crystal	space group	case	theory	remark	result
Ta3C2Si	P63/mmc	-1.5% biaxial strain in the (0001) plane	DFT (PBE)	-	density of states within about 0.4 eV of the Fermi level 0.431 states/eV per atom
ZnNi2O4	Imma	-	DFT (PBE)	-	density of states within about 0.4 eV of the Fermi level 0.557 states/eV per atom; spin polarisation near the Fermi level 14.09 %; largest spin moment on one atom 1.003 μB
NbV2WSi8	Pmmm	at 8 GPa	DFT (PBE)	-	density of states within about 0.4 eV of the Fermi level 0.330 states/eV per atom
Co2NiSi6	Cmcm	-	DFT (PBE)	-	density of states within about 0.4 eV of the Fermi level 0.269 states/eV per atom; energy relative to the I4/mmm order -3.164 meV/atom
WGeSi	Amm2	-	AM05	doubtful	density of states within about 0.4 eV of the Fermi level 0.179 states/eV per atom
Si	C2/m	at 10 GPa	DFT (PBE)	-	density of states within about 0.4 eV of the Fermi level 0.357 states/eV per atom; enthalpy relative to the Pm-3m structure -21.06 meV/atom
MnP-type PdGe	-	-	DFT (r2SCAN)	-	density of states within about 0.4 eV of the Fermi level 0.258 states/eV per atom
Fe3Co2Ni7	Pmm2	+3.6% biaxial strain in the (001) plane, other dimensions held	DFT (PBEsol)	-	density of states within about 0.4 eV of the Fermi level 0.883 states/eV per atom; spin polarisation near the Fermi level -57.17 %; largest spin moment on one atom 2.911 μB; energy relative to the unstrained cell 36.96 meV/atom; mean in-plane stress, positive in tension 14.53 GPa
Li4CTe6O	P-62m	-	PBEsol+D3	doubtful	density of states within about 0.4 eV of the Fermi level 0.411 states/eV per atom
TaVS5	P2/m	at 4 GPa	DFT (PBEsol)	-	density of states within about 0.4 eV of the Fermi level 0.473 states/eV per atom
WMoB4	R-3m	+0.75% biaxial strain in the (10-10) plane	DFT (PBEsol)	-	density of states within about 0.4 eV of the Fermi level 0.288 states/eV per atom; energy relative to the unstrained cell 2.155 meV/atom; mean in-plane stress, positive in tension 5.558 GPa
HfMo3S8	P-6m2	-	DFT (LDA)	-	density of states within about 0.4 eV of the Fermi level 0.103 states/eV per atom
franklinite (ZnFe2O4)	-	no spin	DFT (PBEsol)	doubtful	density of states within about 0.4 eV of the Fermi level 1.162 states/eV per atom; energy relative to the ferromagnetic start -142.8 meV per Fe atom
WSeO6	Pmma	-	DFT (r2SCAN)	-	density of states within about 0.4 eV of the Fermi level 0.326 states/eV per atom
Ta5WN6	R3	at 6 GPa	DFT (PBE)	doubtful	density of states within about 0.4 eV of the Fermi level 0.378 states/eV per atom
B3AlN3As	P3m1	-	PBEsol+D3(BJ)	-	density of states within about 0.4 eV of the Fermi level 0.100 states/eV per atom